crystal, symmetry, case, method, result, measured
K2TaNbO6, "Amm2, #38", -1.5% biaxial strain in the (001) plane, PBEsol, lowest ω_opt(Γ) (< 0 if imaginary) 69.00 1/cm; mean electronic dielectric constant ε_∞ 5.420; zero-frequency electronic refractive index (directional average) 2.328, "KTa0.5Nb0.5O3 (alloy): refractive index = 2.275 (film, at 488 nm)"
Pb3Se2Te, "P-3m1, #164", -0.75% biaxial strain in the (0001) plane, PW91, lowest ω_opt(Γ) (< 0 if imaginary) 35.13 1/cm, -
CdS, -, sheet, PBEsol, lowest ω_opt(Γ) (< 0 if imaginary) 59.66 1/cm, -
WNbS2Se2, "P-6m2, #187", -, GFN1-xTB (tight binding), lowest ω_opt(Γ) (< 0 if imaginary) 13.28 1/cm, -
SnBi2S2Te2, I-4m2, -, PET-MAD-S 1.6 (machine-learned potential), lowest ω_opt(Γ) (< 0 if imaginary) -175.3 1/cm, -
Ge2Sb2SeTe4, "Cm, #8", -, MACE-MPA-0 (machine-learned potential), lowest ω_opt(Γ) (< 0 if imaginary) -112.2 1/cm, -
LiTaO3, "Cmcm, #63", -3% biaxial strain in the (100) plane, PBEsol, lowest ω_opt(Γ) (< 0 if imaginary) 46.10 1/cm, -
AgNO2, "Imm2, #44", +2.4% uniaxial strain along [100], r2SCAN+D3(BJ), lowest ω_opt(Γ) (< 0 if imaginary) 41.62 1/cm, -